{"compound": "Sr2HfZr2O8", "space_group": "C2/m", "method": "PBEsol", "longitudinal wave speed cL in a polycrystal [km/s]": 5.655, "transverse acoustic velocity vT in polycrystalline form [km/s]": 2.945, "Debye temperature derived from elastic moduli [K]": 397.4}
{"compound": "ZrIn2Ga", "space_group": "I4/mmm", "method": "PBEsol", "bulk modulus B0 [GPa]": 96}
{"compound": "chalcopyrite CuInTe2", "system": "+1.8% shear strain between [110] and [001]", "method": "PBEsol", "minimum optical phonon frequency ω_min at the Γ point (imaginary modes negative) [cm^-1]": 48.07}
{"compound": "WCo2Cu", "space_group": "I4/mmm", "method": "MACE-MPA-0 (machine-learned potential)", "formation energy per atom [eV per atom]": 0.07}
{"compound": "Ru2AlP", "space_group": "P4/mmm", "method": "r2SCAN", "ρ(300 K) [micro-ohm cm]": 7.1}
{"compound": "Cd4PbS4Se", "space_group": "R3m", "system": "on the lattice of Cd4HgS4Se", "method": "SG4", "calculated lowest direct bandgap [eV]": 1.213}
{"compound": "Sc3AuIn2", "space_group": "P4/mmm", "method": "r2SCAN", "volumetric mass density [g/cm³]": 7.237, "mean distance to the closest neighbouring atom [angstrom]": 3.013, "a [angstrom]": 3.330, "⟨d⟩ from the Au site to its 8 NNs [angstrom]": 2.910}
{"compound": "SrHfO3", "space_group": "C2/m", "method": "r2SCAN", "remark": "without LO-TO splitting", "highest Γ-point phonon frequency [cm^-1]": 661}
{"compound": "LiFeZr2O6", "space_group": "R3", "method": "PBEsol", "V/N [Å³ per atom]": 11.4}
{"compound": "Rh2Fe3", "space_group": "I4/mmm", "method": "PBEsol+DMFT", "max. long-lived d moment (PM state) [μ_B]": 2.745, "maximum equal-time d-shell moment [μ_B]": 2.925}
{"compound": "CuSiSO2", "space_group": "Pmc21", "system": "at 4 GPa", "method": "vdW-DF-C09", "remark": "doubtful: the run may have ended in a false, metastable or unconverged electronic or spin state", "magnetization M [μB/atom]": 0.00}
{"compound": "ZrPbTeSe6", "space_group": "Cm", "method": "MACE-MPA-0 (machine-learned potential)", "arithmetic mean of the Voigt and Reuss shear moduli [GPa]": 7.25, "Hill-averaged Young's modulus [GPa]": 18.51, "maximum zone-centre vibrational frequency of the computational cell [cm^-1]": 201.3, "polycrystalline Poisson's ratio ν (Hill average)": 0.277, "longitudinal wave speed cL in a polycrystal [km/s]": 2.053, "transverse acoustic velocity vT in polycrystalline form [km/s]": 1.141}
{"compound": "Ti3Mo3IrAl", "space_group": "R3", "method": "rev-vdW-DF2", "DOS within ~0.2 eV of EF [states/eV per atom]": 0.755}
{"compound": "HfZr3O8", "space_group": "P1", "method": "r2SCAN", "calculated band-gap energy [eV]": 4.22}
{"compound": "SnSi3Ge6", "space_group": "Cm", "system": "+3.38% shear strain between [010] and [100]", "method": "CAM-B3LYP", "remark": "without LO-TO splitting", "highest Γ-point phonon frequency [cm^-1]": 419}
{"compound": "Ag5Zn", "space_group": "P-6m2", "method": "PBEsol", "ρ0 × λ (∥ c) [10⁻¹⁶ Ω m²]": 9.509}